| crystal | system | theory | remark | ΔE$_{vac}$ relative to the adsorbate-free surface [eV] |
|---|---|---|---|---|
| α-cristobalite SiO$_2$(101) surface with 4.9 single silanol groups per nm² | adsorbed product of the step O-SiH2(NEt2)* → O-SiH2(NHEt)* + CH2=CH2 (earlier: SiH2(NEt2)2 binds at O-H and loses NEt2 as HNEt2), coverage 0.61 per nm² | r2SCAN on r2SCAN+rVV10 geometries | the product may have lower forms | -0.37 |